Simulation summary

Calculations on a (11-20) slab of hexagonal Co3Al (P-6m2, No. 187) (7.7 Å thin film) with DFT-PBEsol yield a work function of 4.32 eV. Calculations on I substituting for Te (site 2 of 2) in W2S2SeTe (P3m1) (1 in 6) with M05-2X (remark: doubtful) yield a calculated widest gap near the Fermi level of 2.052 eV, a calculated gap between filled and empty levels of 2.052 eV and a net spin moment of the cell of 1 μB. Calculations on a (1 0 1) slab of tetragonal EuAgSeF (P4/nmm, No. 129) (11.1 Å thin film) with DFT (r2SCAN) (remark: doubtful: it includes the strain energy of another functional's geometry) yield a surface energy of 0.71 J/m². With SevenNet-l3i5 (machine-learned potential), we obtain for a (1 1 0) slab of tetragonal Pt3AuZn4 (P4/mmm, No. 123) (4.0 Å thin film) a surface energy of 1.35 J/m². Calculations on V(Mg)^0 (site 2 of 2) in rhombohedral Mg2Cd4ZnSe7 (R3m, No. 160) (supercell of 42 atoms) with DFT (r2SCAN) (remark: doubtful: the moment doesn't fit the electron count, so bands are partly filled on this k-mesh) yield a net spin moment of the cell of 1.757 μB and a largest spin moment on one atom of 0.288 μB. With r²SCAN+SOC, we obtain for V(Au)^0 (next to 4 Au and 8 Pd) in tetragonal Pd4Au3Al (I4/mmm, No. 139) (32-atom host supercell, chemical potentials taken from the elemental phases) (remark: doubtful: it includes the strain energy of another functional's geometry) a defect formation energy of 1.43 eV. Calculations on a (1 0 0) slab of tetragonal SrTiIr (P4/nmm, No. 129) (4.3 Å thin film) with DFT (LDA) yield a work function of 1.90 eV. With rev-vdW-DF2, we obtain for H(i)^0 in trigonal Hf6CN (P-31c, No. 163) (supercell of 32 atoms) a density of states within about 0.4 eV of the Fermi level of 0.699 states/eV per atom. Calculations on Ga(Au) in trigonal In2Au2Sn (P-3m1, No. 164) (1/12 substitution) with DFT-PBEsol yield a substitution energy of 0.43 eV. Calculations on the (100) surface of theta-Al2O3 (C2/m) (11.5 Å film) with DFT (LDA) yield a surface energy of 0.93 J/m². As measured, Al2O3 (phase not stated) has a mean surface energy of 0.905 J/m² (polycrystal). Calculations on the (100) surface of Cd5S3Se2 (Imm2) (8.4 Å film) with r²SCAN+D4 (remark: doubtful: it includes the strain energy of another functional's geometry) yield a surface energy of 0.49 J/m². Calculations on the (010) surface of Hf3Ti2In (Cmmm) (13.2 Å film) with SOGGA yield a density of states within about 0.2 eV of the Fermi level of 1.618 states/eV per atom.